Relaxed structures from a DFT study of WO2F2 adsorbed on Si-terminated tetragonal WSi2(112) precovered with 4.8 O per nm²

They can include metastable forms and reference structures, such as a clean host or a free molecule. Learned potentials proposed many of the starting structures, and made any amorphous part.

A slab (F2O8Si60W25), relaxed in rev-vdW-DF2 with the first 48 atoms held:
95
Lattice="12.8777 0 0 -3.2607 9.6582 0 0 0 25" pbc="T T F"
Si 3.079 3.092 6
Si 9.518 3.092 6
Si -0.154 6.311 6
Si 6.285 6.311 6
Si 3.051 9.531 6
Si 9.49 9.531 6
Si 5.51 2.3 6.67
Si 11.949 2.3 6.67
Si 2.276 5.519 6.67
Si 8.715 5.519 6.67
Si -0.957 8.739 6.67
Si 5.482 8.739 6.67
W 1.479 1.485 7.322
W 7.918 1.485 7.322
W 4.685 4.705 7.322
W 11.124 4.705 7.322
W 1.451 7.924 7.322
W 7.89 7.924 7.322
Si 3.887 0.671 7.973
Si 10.326 0.671 7.973
Si 0.654 3.89 7.973
Si 7.093 3.89 7.973
Si 3.86 7.109 7.973
Si 10.299 7.109 7.973
Si 3.085 3.098 8.643
Si 9.524 3.098 8.643
Si -0.148 6.317 8.643
Si 6.29 6.317 8.643
Si 3.057 9.537 8.643
Si 9.496 9.537 8.643
W 5.493 2.283 9.294
W 11.932 2.283 9.294
W 2.26 5.503 9.294
W 8.699 5.503 9.294
W -0.973 8.722 9.294
W 5.465 8.722 9.294
Si 1.462 1.468 9.946
Si 7.901 1.468 9.946
Si 4.668 4.688 9.946
Si 11.107 4.688 9.946
Si 1.435 7.907 9.946
Si 7.874 7.907 9.946
Si 3.893 0.676 10.616
Si 10.332 0.676 10.616
Si 0.66 3.896 10.616
Si 7.099 3.896 10.616
Si 3.866 7.115 10.616
Si 10.304 7.115 10.616
W 9.486 9.495 11.245
W 3.08 3.122 11.305
W 9.517 3.086 11.317
W -0.179 6.322 11.33
W 6.288 6.299 11.297
W 3.055 9.545 11.287
Si 11.919 2.241 11.879
Si -1.014 8.688 11.944
Si 5.453 8.748 11.875
Si 5.452 2.272 11.973
Si 8.713 5.479 11.995
Si 2.235 5.503 12.052
Si 1.543 1.514 12.496
Si 7.905 1.456 12.523
Si 1.4 7.978 12.527
Si 4.656 4.748 12.624
Si 11.138 4.685 12.566
Si 7.936 7.864 12.569
W 3.848 0.659 13.144
W 0.63 3.838 13.148
W 10.385 0.645 13.24
W 7.086 3.893 13.203
W 3.837 7.229 13.18
W 10.337 7.098 13.434
Si 6.159 6.165 13.935
Si 9.293 2.701 14.001
Si -0.252 5.954 14.127
Si 2.701 9.348 14.099
Si -0.495 2.011 14.31
Si 5.792 8.46 14.318
Si 2.778 3.452 14.357
Si 5.7 2.292 14.537
Si -1.224 9.213 14.515
Si 8.859 9.07 14.552
Si 8.766 5.032 14.714
Si 2.389 6.032 14.733
O 3.961 2.274 14.803
O 0.514 0.598 14.863
O 9.879 3.814 15.108
O 6.397 0.916 15.223
O 0.886 6.596 15.228
O 2.987 4.664 15.507
W 9.992 7.076 15.953
O 8.669 5.793 16.228
O 8.818 8.511 16.175
F -1.276 8.709 16.17
F -1.548 6.263 16.973

A slab (F2O8Si60W25), relaxed in rev-vdW-DF2 with the first 48 atoms held:
95
Lattice="12.8777 0 0 -3.2607 9.6582 0 0 0 25" pbc="T T F"
Si 3.079 3.092 6
Si 9.518 3.092 6
Si -0.154 6.311 6
Si 6.285 6.311 6
Si 3.051 9.531 6
Si 9.49 9.531 6
Si 5.51 2.3 6.67
Si 11.949 2.3 6.67
Si 2.276 5.519 6.67
Si 8.715 5.519 6.67
Si -0.957 8.739 6.67
Si 5.482 8.739 6.67
W 1.479 1.485 7.322
W 7.918 1.485 7.322
W 4.685 4.705 7.322
W 11.124 4.705 7.322
W 1.451 7.924 7.322
W 7.89 7.924 7.322
Si 3.887 0.671 7.973
Si 10.326 0.671 7.973
Si 0.654 3.89 7.973
Si 7.093 3.89 7.973
Si 3.86 7.109 7.973
Si 10.299 7.109 7.973
Si 3.085 3.098 8.643
Si 9.524 3.098 8.643
Si -0.148 6.317 8.643
Si 6.29 6.317 8.643
Si 3.057 9.537 8.643
Si 9.496 9.537 8.643
W 5.493 2.283 9.294
W 11.932 2.283 9.294
W 2.26 5.503 9.294
W 8.699 5.503 9.294
W -0.973 8.722 9.294
W 5.465 8.722 9.294
Si 1.462 1.468 9.946
Si 7.901 1.468 9.946
Si 4.668 4.688 9.946
Si 11.107 4.688 9.946
Si 1.435 7.907 9.946
Si 7.874 7.907 9.946
Si 3.893 0.676 10.616
Si 10.332 0.676 10.616
Si 0.66 3.896 10.616
Si 7.099 3.896 10.616
Si 3.866 7.115 10.616
Si 10.304 7.115 10.616
W 9.485 9.515 11.237
W 3.083 3.088 11.294
W 9.524 3.095 11.335
W -0.172 6.306 11.296
W 6.292 6.324 11.294
W 3.049 9.534 11.312
Si 11.925 2.254 11.897
Si 2.275 5.489 11.857
Si -1.049 8.717 11.937
Si 8.706 5.522 11.977
Si 5.441 8.693 11.956
Si 5.457 2.265 12.059
Si 1.498 1.46 12.543
Si 4.66 4.723 12.515
Si 7.948 7.942 12.53
Si 7.863 1.477 12.556
Si 11.169 4.717 12.62
Si 1.447 7.905 12.64
W 3.849 0.616 13.137
W 10.331 0.655 13.229
W 0.735 3.916 13.215
W 7.09 3.996 13.202
W 3.83 7.08 13.152
W 10.274 7.122 13.373
Si -0.197 6.247 13.892
Si 9.278 2.737 13.999
Si 5.979 6.145 14.036
Si 2.988 2.73 14.13
Si -0.597 2.136 14.343
Si 2.281 5.538 14.322
Si 5.97 0.207 14.38
Si -0.58 8.563 14.483
Si 5.649 8.716 14.52
Si 8.913 9.217 14.599
Si 8.798 5.081 14.691
Si 5.667 2.818 14.78
O 3.917 8.695 14.795
O 0.297 0.871 14.994
O 9.886 3.841 15.106
O 6.357 7.344 15.203
O 4.145 3.333 15.259
O 6.227 1.416 15.517
W 9.949 7.123 15.907
F -1.132 8.584 16.104
O 8.645 5.827 16.203
O 8.859 8.589 16.205
F -1.561 6.215 16.826

A slab (F2O8Si60W25), relaxed in rev-vdW-DF2 with the first 48 atoms held:
95
Lattice="12.8777 0 0 -3.2607 9.6582 0 0 0 25" pbc="T T F"
Si 3.079 3.092 6
Si 9.518 3.092 6
Si -0.154 6.311 6
Si 6.285 6.311 6
Si 3.051 9.531 6
Si 9.49 9.531 6
Si 5.51 2.3 6.67
Si 11.949 2.3 6.67
Si 2.276 5.519 6.67
Si 8.715 5.519 6.67
Si -0.957 8.739 6.67
Si 5.482 8.739 6.67
W 1.479 1.485 7.322
W 7.918 1.485 7.322
W 4.685 4.705 7.322
W 11.124 4.705 7.322
W 1.451 7.924 7.322
W 7.89 7.924 7.322
Si 3.887 0.671 7.973
Si 10.326 0.671 7.973
Si 0.654 3.89 7.973
Si 7.093 3.89 7.973
Si 3.86 7.109 7.973
Si 10.299 7.109 7.973
Si 3.085 3.098 8.643
Si 9.524 3.098 8.643
Si -0.148 6.317 8.643
Si 6.29 6.317 8.643
Si 3.057 9.537 8.643
Si 9.496 9.537 8.643
W 5.493 2.283 9.294
W 11.932 2.283 9.294
W 2.26 5.503 9.294
W 8.699 5.503 9.294
W -0.973 8.722 9.294
W 5.465 8.722 9.294
Si 1.462 1.468 9.946
Si 7.901 1.468 9.946
Si 4.668 4.688 9.946
Si 11.107 4.688 9.946
Si 1.435 7.907 9.946
Si 7.874 7.907 9.946
Si 3.893 0.676 10.616
Si 10.332 0.676 10.616
Si 0.66 3.896 10.616
Si 7.099 3.896 10.616
Si 3.866 7.115 10.616
Si 10.304 7.115 10.616
W 3.088 3.095 11.347
W 9.508 3.095 11.298
W -0.153 6.313 11.302
W 6.256 6.325 11.337
W 9.498 9.53 11.286
W 3.079 9.506 11.358
Si 5.503 2.252 11.944
Si 11.918 2.298 11.863
Si 8.691 5.524 11.891
Si -0.962 8.708 11.876
Si 2.222 5.514 11.981
Si 5.472 8.698 12.019
Si 7.956 1.467 12.521
Si 11.133 4.656 12.515
Si 4.664 4.715 12.605
Si 1.406 7.914 12.559
Si 7.945 7.939 12.583
Si 1.434 1.44 12.774
W 0.579 3.855 13.131
W 3.858 0.612 13.175
W 10.362 0.719 13.195
W 7.127 3.934 13.187
W 10.345 7.108 13.193
W 3.836 7.117 13.417
Si 3.054 3.035 13.836
Si 9.421 9.431 13.927
Si -0.373 6.029 13.968
Si 6.173 6.101 13.977
Si 2.778 9.372 14.007
Si 9.258 2.807 14.07
Si 12.144 2.144 14.355
Si 9.069 5.306 14.409
Si -1.089 8.86 14.379
Si 5.925 2.434 14.65
O 2.163 4.092 14.817
O 7.062 7.285 14.803
Si 6.26 8.783 14.831
O 4.22 2.303 14.856
Si 2.266 5.79 15.005
O 6.527 0.95 15.073
O 9.812 3.981 15.185
O 0.725 6.394 15.183
W 4.126 7.351 15.99
O 5.46 8.723 16.282
O 2.913 5.978 16.529
F 5.448 6.112 16.56
F 2.865 8.557 16.682

A slab (F2O8Si60W25), relaxed in rev-vdW-DF2 with the first 48 atoms held:
95
Lattice="12.8777 0 0 -3.2607 9.6582 0 0 0 25" pbc="T T F"
Si 3.079 3.092 6
Si 9.518 3.092 6
Si -0.154 6.311 6
Si 6.285 6.311 6
Si 3.051 9.531 6
Si 9.49 9.531 6
Si 5.51 2.3 6.67
Si 11.949 2.3 6.67
Si 2.276 5.519 6.67
Si 8.715 5.519 6.67
Si -0.957 8.739 6.67
Si 5.482 8.739 6.67
W 1.479 1.485 7.322
W 7.918 1.485 7.322
W 4.685 4.705 7.322
W 11.124 4.705 7.322
W 1.451 7.924 7.322
W 7.89 7.924 7.322
Si 3.887 0.671 7.973
Si 10.326 0.671 7.973
Si 0.654 3.89 7.973
Si 7.093 3.89 7.973
Si 3.86 7.109 7.973
Si 10.299 7.109 7.973
Si 3.085 3.098 8.643
Si 9.524 3.098 8.643
Si -0.148 6.317 8.643
Si 6.29 6.317 8.643
Si 3.057 9.537 8.643
Si 9.496 9.537 8.643
W 5.493 2.283 9.294
W 11.932 2.283 9.294
W 2.26 5.503 9.294
W 8.699 5.503 9.294
W -0.973 8.722 9.294
W 5.465 8.722 9.294
Si 1.462 1.468 9.946
Si 7.901 1.468 9.946
Si 4.668 4.688 9.946
Si 11.107 4.688 9.946
Si 1.435 7.907 9.946
Si 7.874 7.907 9.946
Si 3.893 0.676 10.616
Si 10.332 0.676 10.616
Si 0.66 3.896 10.616
Si 7.099 3.896 10.616
Si 3.866 7.115 10.616
Si 10.304 7.115 10.616
W 3.07 3.099 11.32
W 9.489 3.115 11.309
W -0.138 6.303 11.291
W 6.304 6.28 11.339
W 9.489 9.516 11.275
W 3.056 9.553 11.29
Si -0.952 8.707 11.849
Si 11.915 2.288 11.876
Si 5.469 8.741 11.894
Si 5.46 2.265 12.011
Si 2.231 5.487 12.044
Si 8.682 5.483 12.052
Si 11.155 4.702 12.535
Si 1.422 7.947 12.514
Si 7.897 1.486 12.56
Si 4.632 4.686 12.571
Si 7.955 7.922 12.602
Si 1.457 1.433 12.69
W 3.849 0.607 13.131
W 0.629 3.834 13.141
W 10.326 0.718 13.171
W 10.402 7.113 13.224
W 3.868 7.218 13.181
W 7.039 3.901 13.392
Si 9.394 9.412 13.907
Si 9.351 2.872 13.972
Si 5.964 6.151 14.023
Si 2.751 9.35 14.007
Si -0.221 5.987 14.079
Si -0.646 2.079 14.348
Si 2.794 3.391 14.292
Si -1.032 8.852 14.308
Si 5.737 8.649 14.379
O 3.949 2.183 14.747
Si 2.424 5.98 14.726
Si 9.411 5.515 14.838
O 10.179 4.007 14.9
O 6.747 7.38 14.901
Si 5.656 2.303 14.978
O 6.37 0.809 15.212
O 0.92 6.536 15.24
O 3.023 4.589 15.452
W 7.127 4.259 15.963
O 8.539 5.548 16.25
O 5.785 3.006 16.484
F 8.341 2.976 16.63
F 5.903 5.57 16.553

A slab (F2O8Si60W25), relaxed in rev-vdW-DF2 with the first 48 atoms held:
95
Lattice="12.8777 0 0 -3.2607 9.6582 0 0 0 25" pbc="T T F"
Si 3.079 3.092 6
Si 9.518 3.092 6
Si -0.154 6.311 6
Si 6.285 6.311 6
Si 3.051 9.531 6
Si 9.49 9.531 6
Si 5.51 2.3 6.67
Si 11.949 2.3 6.67
Si 2.276 5.519 6.67
Si 8.715 5.519 6.67
Si -0.957 8.739 6.67
Si 5.482 8.739 6.67
W 1.479 1.485 7.322
W 7.918 1.485 7.322
W 4.685 4.705 7.322
W 11.124 4.705 7.322
W 1.451 7.924 7.322
W 7.89 7.924 7.322
Si 3.887 0.671 7.973
Si 10.326 0.671 7.973
Si 0.654 3.89 7.973
Si 7.093 3.89 7.973
Si 3.86 7.109 7.973
Si 10.299 7.109 7.973
Si 3.085 3.098 8.643
Si 9.524 3.098 8.643
Si -0.148 6.317 8.643
Si 6.29 6.317 8.643
Si 3.057 9.537 8.643
Si 9.496 9.537 8.643
W 5.493 2.283 9.294
W 11.932 2.283 9.294
W 2.26 5.503 9.294
W 8.699 5.503 9.294
W -0.973 8.722 9.294
W 5.465 8.722 9.294
Si 1.462 1.468 9.946
Si 7.901 1.468 9.946
Si 4.668 4.688 9.946
Si 11.107 4.688 9.946
Si 1.435 7.907 9.946
Si 7.874 7.907 9.946
Si 3.893 0.676 10.616
Si 10.332 0.676 10.616
Si 0.66 3.896 10.616
Si 7.099 3.896 10.616
Si 3.866 7.115 10.616
Si 10.304 7.115 10.616
W 9.505 3.096 11.294
W -0.147 6.314 11.303
W 3.061 9.508 11.272
W 9.504 9.524 11.29
W 3.091 3.094 11.353
W 6.254 6.335 11.355
Si 11.914 2.294 11.861
Si 8.697 5.52 11.885
Si -0.939 8.695 11.891
Si 5.507 2.212 11.959
Si 2.212 5.521 11.995
Si 5.42 8.719 11.977
Si 7.928 1.461 12.52
Si 11.13 4.653 12.508
Si 1.485 7.958 12.55
Si 4.66 4.733 12.608
Si 7.937 7.941 12.557
Si 1.438 1.424 12.767
W 0.574 3.842 13.125
W 3.88 0.589 13.24
W 10.345 0.713 13.18
W 7.128 3.946 13.175
W 10.332 7.107 13.196
W 3.844 7.151 13.461
Si 3.058 3.017 13.823
Si -0.387 6.025 13.947
Si 9.388 9.418 13.931
Si 6.156 6.088 14.01
Si 9.249 2.81 14.055
Si 12.104 2.142 14.356
Si 9.05 5.31 14.403
Si -1.14 8.877 14.388
Si 5.928 2.439 14.597
Si 6.036 8.714 14.64
Si 2.499 9.222 14.646
O 2.145 4.029 14.822
O 4.225 2.316 14.861
Si 2.221 5.728 14.902
O 6.858 7.276 15.003
O 6.548 1.009 15.101
O 9.8 3.984 15.175
O 0.706 6.376 15.169
W 3.88 7.377 16.068
F 5.349 9.025 16.193
O 2.533 8.622 16.297
O 2.856 5.886 16.468
F 5.256 6.68 17.148

A slab (O6Si60W24), relaxed in rev-vdW-DF2 with the first 48 atoms held:
90
Lattice="12.8777 0 0 -3.2607 9.6582 0 0 0 25" pbc="T T F"
Si 3.079 3.092 6
Si 9.518 3.092 6
Si -0.154 6.311 6
Si 6.285 6.311 6
Si 3.051 9.531 6
Si 9.49 9.531 6
Si 5.51 2.3 6.67
Si 11.949 2.3 6.67
Si 2.276 5.519 6.67
Si 8.715 5.519 6.67
Si -0.957 8.739 6.67
Si 5.482 8.739 6.67
W 1.479 1.485 7.322
W 7.918 1.485 7.322
W 4.685 4.705 7.322
W 11.124 4.705 7.322
W 1.451 7.924 7.322
W 7.89 7.924 7.322
Si 3.887 0.671 7.973
Si 10.326 0.671 7.973
Si 0.654 3.89 7.973
Si 7.093 3.89 7.973
Si 3.86 7.109 7.973
Si 10.299 7.109 7.973
Si 3.085 3.098 8.643
Si 9.524 3.098 8.643
Si -0.148 6.317 8.643
Si 6.29 6.317 8.643
Si 3.057 9.537 8.643
Si 9.496 9.537 8.643
W 5.493 2.283 9.294
W 11.932 2.283 9.294
W 2.26 5.503 9.294
W 8.699 5.503 9.294
W -0.973 8.722 9.294
W 5.465 8.722 9.294
Si 1.462 1.468 9.946
Si 7.901 1.468 9.946
Si 4.668 4.688 9.946
Si 11.107 4.688 9.946
Si 1.435 7.907 9.946
Si 7.874 7.907 9.946
Si 3.893 0.676 10.616
Si 10.332 0.676 10.616
Si 0.66 3.896 10.616
Si 7.099 3.896 10.616
Si 3.866 7.115 10.616
Si 10.304 7.115 10.616
W 3.085 3.083 11.307
W 9.523 3.094 11.319
W -0.157 6.291 11.279
W 6.285 6.33 11.292
W 3.045 9.541 11.329
W 9.485 9.529 11.294
Si 11.918 2.282 11.91
Si 2.28 5.479 11.868
Si 8.699 5.519 11.897
Si -0.995 8.712 11.877
Si 5.434 8.706 11.964
Si 5.459 2.269 12.055
Si 4.667 4.735 12.534
Si 7.886 7.917 12.523
Si 1.494 1.458 12.555
Si 7.878 1.497 12.567
Si 11.181 4.691 12.607
Si 1.431 7.873 12.71
W 3.848 0.611 13.159
W 10.318 0.705 13.206
W 0.725 3.873 13.231
W 7.111 4.002 13.186
W 3.849 7.078 13.157
W 10.3 7.135 13.214
Si -0.219 6.219 13.893
Si 2.99 2.773 14.103
Si 9.223 2.824 14.085
Si 6.009 6.149 14.057
Si 9.188 9.23 14.088
Si 6.036 0.192 14.311
Si 2.184 5.635 14.336
Si -0.635 2.079 14.416
Si 9.022 5.319 14.41
Si -0.76 8.575 14.35
Si 5.705 8.745 14.548
Si 5.665 2.788 14.739
O 3.964 8.683 14.793
O 0.156 0.762 15.168
O 4.155 3.329 15.243
O 9.819 4.01 15.172
O 6.403 7.359 15.213
O 6.251 1.395 15.474
